compound  system  theory  remark  result
Al(CH3)3 adsorbed on Al-terminated θ-CuAl2(001) precovered with 2.2 acac per nm²  1.83 nm² cell, acac: acetylacetonate  rev-vdW-DF2  the layer has a lower arrangement that the search missed  d_Al–C of the adsorbed species 1.97 angstrom
first intermediate in the aqueous cleavage of the B-O bond of B(OH)2-OSi(OH)3 (a cluster model of borosilicate glass) by water (helped by NH4⁺)  3 further explicit waters, etchant at 1 mol/L, associative path; at this point: adduct  B3LYP-D4/C-PCM  -  B–O(leaving group) distance 1.445 angstrom
noncrystalline TiO₂ having OH at an areal density of 4.1 per nm², plus the surface species produced by Ru(dmbd)(CO)₃ → Ru(dmbd)(CO)₂* + CO  reaction Ru(dmbd)(CO)2* + H2 → Ru(dmbd)(CO)(H2)* + CO, lateral cell area 1.46 nm², under 10 Pa of gas  transition-state theory on r²SCAN+rVV10  not checked against measurements; one patch of a glass that a learned potential made; the ligand could probably leave far faster unaided; with estimated vibrations  log10(ν / s⁻¹) of the reaction out of the adsorbed state at 250 °C 14.2; log k (base 10, k in s⁻¹) for the surface reaction from the adsorbed state at 250 °C -3.7
SiH₂Cl₂ adsorbed on the Br-precovered Si-terminated C54-TiSi₂(111) surface (8.8 Br/nm²)  periodic surface cell of 1.36 square nanometres  rev-vdW-DF2  this method missed its lab check on clean surfaces; the surface itself rearranges; the layer rearranges into a lower form than its reference; the search may have missed a lower arrangement of the layer; may include a further rebuilding of the surface; the layer is metastable  adsorption energy, with more negative values meaning stronger binding -0.30 eV
aqueous [Fe(H3SiO4)2(H2O)4]⁺  octahedral, sextet, ligand bound by 2 O, protonated at O ×6; ligand, in any protonation state: silicate  ωB97M-V/SMD//B3LYP-D4 with 12 explicit outer waters  -  intrinsic atomic orbital charge summed over the explicit outer waters 0.57 e
amorphous InZnO_x (In/Zn = 1/1)  O atom (neighbours In at 2.12 Å (which has 5 O), In at 2.24 Å (6 O), In at 2.26 Å (5 O), In at 2.30 Å (6 O); 6.18 Å from the defect) at an O vacancy holding one H (charge 0; as H on metal; the missing O was bonded to 2 In and 2 Zn; nearest metals In at 2.0 Å, Zn at 2.1 Å, In at 2.2 Å, Zn at 2.3 Å and Zn at 3.0 Å)  HSE06 on r²SCAN geometries  not checked against measurements; a learned potential made the glass; it may ionize in a larger cell; this form is never the stable one in HSE06  isotropic ¹⁷O hyperfine constant a_iso -58.5 MHz; principal value of A(¹⁷O) with the smallest magnitude -45.8 MHz; intermediate-magnitude principal value of the ¹⁷O hyperfine tensor -46.5 MHz; ¹⁷O hyperfine tensor eigenvalue of greatest magnitude -83.2 MHz
hydroxylated alpha-phase Al₂O₃ (0001) with 15.3 × 10¹⁴ bridging OH groups per cm²  surface O atom (bonded to H and 2 Al, and to Al of the adsorbate; donating 2 H bonds to O; level with the adsorbate-free surface's top heavy atom; one of 3 alike) beside intact adsorbed AlBr3, adsorption density 0.73 nm⁻²  PBEsol ΔSCF on r²SCAN+rVV10 geometries  its lab check passed, but had no case like this  BE(O 1s) relative to E_vac of the surface prior to adsorption (single-line experimental calibration) 536.18 eV; binding energy offset of the oxygen 1s photoemission peak from the substrate's own peak 1.84 eV
m-HfO₂  F-Al pair (Fᵢ–Al_Hf), charge -1, spin 1/2, about C1 symmetry, nucleus: O with 1 O at 2.07 Å and 3 Hf at 2.08 to 2.16 Å, 2.07 Å from the atom with the most spin  r²SCAN on HSE06 geometries  this charge is never the stable one  C_Q(¹⁷O) -3.97 MHz; Voronoi spin population of the atom 0.356 electrons
α-cristobalite SiO₂(101) slab with single (Q3) silanols at a coverage of 4.9 nm⁻²  S atom (in a molecule with no bond to the surface; bonded to H and C; accepting an H bond from O) of intact adsorbed HexSH, adsorption density 0.61 nm⁻²  r²SCAN ΔSCF on r²SCAN+rVV10 geometries  its lab check passed, but had no case like this  BE(S 2p3/2) relative to E_vac of the surface prior to adsorption (single-line experimental calibration) 168.79 eV
Mo (110), bare  reaction Mo(PhEt)2 → Mo(PhEt)* + PhEt* (Mo(PhEt)2 = bis(ethylbenzene)molybdenum), 1.12 nm² periodic slab model  rev-vdW-DF2//r²SCAN+rVV10  r2SCAN+rVV10 missed its lab check on barriers; a higher saddle may lie on the way; crowded by its periodic images; the adsorbed molecule has a nearly broken bond; the saddle may be that of another motion  activation energy E_a referenced to the adsorbed state 0.61 eV
free-standing (001) slab of polar orthorhombic (Pca21) ZrO₂ with 12 cation layers  bulk P ∥ c, clean slab, +/− faces set by P as cut  r²SCAN+rVV10  not checked against measurements; the film left that phase as it relaxed, and what it became depends on the search  excess stress per surface in the direction of the 5.06 Å cell edge (positive values tensile) -15.05 N/m; excess in-plane normal force per unit width per face perpendicular to the 5.06 Å cell edge (positive in tension) -9.43 N/m; unsigned excess shear stress τ per film face along the cell's 5.06 Å side 0.03 N/m
amorphous InGaO_x (In/Ga = 2/1)  Ga atom (bonded to 4 O; 3.02 Å from the defect) at interstitial H (charge -1; as H on metal; nearest metals Ga at 1.8 Å, In at 1.8 Å, In at 2.9 Å, Ga at 3.0 Å and Ga at 3.3 Å)  r2SCAN  not checked against measurements; a learned potential made the glass; usually not the lowest form at this charge; without the cell's charged background, about 0.2 eV higher per unit of positive charge; with the core hole its sign may differ  initial-state chemical shift of the Ga 1s binding energy from its mean in the defect-free film -0.14 eV; defect-induced initial-state shift in the Ga 1s binding energy of the same atom -0.03 eV